Simulation summary

According to HSE, monoclinic Sr6In2GaSi3 (C2) has a density of states within about 0.4 eV of the Fermi level of 0.306 states/eV per atom and an energy of mixing from Sr2InSi and Sr2GaSi in the Amm2 structure of 2.817 meV/atom.
According to HSE, trigonal Al2WO6 (P-31m) (-2.4% biaxial strain in the (0001) plane) has a calculated smallest direct gap of 4.435 eV.
According to r²SCAN, orthorhombic MgCu3B (Amm2) has a density of 6.045 g/cm³, a mean distance to the nearest neighbour of 2.134 Å, a lattice constant a of 3.406 Å, a lattice constant b of 5.050 Å, a lattice constant c of 7.213 Å and a mean distance from the Cu site to its first shell of neighbours of 2.090 Å.
At the GGA-PBEsol level, rhombohedral Cs2Rb2BeAs2 (R-3m) shows a hole mass (harmonic mean over directions) of 1.248 m_e, a shear modulus (Hill average) of 5.90 GPa, a Young's modulus (Hill average) of 15.63 GPa, an elastic constant C11 of 24.56 GPa, an elastic constant C12 of 10.39 GPa and an elastic constant C13 of 7.31 GPa.